{"compound": "27.7In2O3·18.2Al2O3·27.7ZnO·26.3SnO2 glass", "method": "r2SCAN+rVV10", "remark": "a learned potential made the glass", "ρ [g/cm³]": 5.850, "Young's modulus [GPa]": 120.774, "mean cation coordination number": 5.183, "average bond length [Å]": 2.035, "E_form [eV atom⁻¹]": -2.103}
{"compound": "70Ta2O5·18Nb2O5·12Bi2O3 glass", "method": "r2SCAN+rVV10", "remark": "a learned potential made the glass", "ρ [g/cm³]": 7.109, "Young's modulus [GPa]": 82.504, "mean cation coordination number": 5.700, "average bond length [Å]": 2.010, "E_form [eV atom⁻¹]": -2.850}
{"compound": "40TiO2·17.3Nb2O5·16Ta2O5·26.7HfO2 glass", "method": "r2SCAN+rVV10", "remark": "a learned potential made the glass", "ρ [g/cm³]": 5.95}
{"compound": "amorphous Y43Hf24Zr23Al10 oxide", "method": "r2SCAN+rVV10", "remark": "a learned potential made the glass", "ρ [g/cm³]": 6.205, "Young's modulus [GPa]": 128.513, "mean cation coordination number": 6.215, "average bond length [Å]": 2.177, "E_form [eV atom⁻¹]": -3.731}
{"compound": "Sb11Te69Se11S9 glass", "method": "r2SCAN+rVV10", "remark": "a learned potential made the glass", "ρ [g/cm³]": 5.479, "average coordination number Z": 2.286, "average bond length [Å]": 2.745, "E_form [eV atom⁻¹]": 0.049}
{"compound": "Si0.64Mg0.36O0.461N0.786 glass", "method": "r2SCAN+rVV10", "remark": "a learned potential made the glass", "ρ [g/cm³]": 2.90}
{"compound": "41TiO2·31SrO·28ZrO2 glass", "method": "r2SCAN+rVV10", "remark": "a learned potential made the glass", "ρ [g/cm³]": 4.518, "Young's modulus [GPa]": 95.443, "mean cation coordination number": 6.218, "average bond length [Å]": 2.225, "E_form [eV atom⁻¹]": -3.466}
{"compound": "Mo56Ni32Nb12 glass", "method": "r2SCAN", "remark": "a learned potential made the glass", "ρ [g/cm³]": 9.58}